Calculated properties

crystal, space group, case, functional, calculated band gap [eV]
tetragonal Li2SrTaNbO7, "I4mm, tetragonal", 1/1 superlattice, LDA, 1.42
hexagonal Mn2CuCoSnGe, "P-6m2, hexagonal", 1/1 superlattice, PBEsol, 0.00
orthorhombic In2GaAlAs2P2, "Pmm2, orthorhombic", 1/1 superlattice, PBE0@PBE, 2.26
monoclinic Ru2Ni2GeSi3, "Pm, monoclinic", -, PBE, 0.00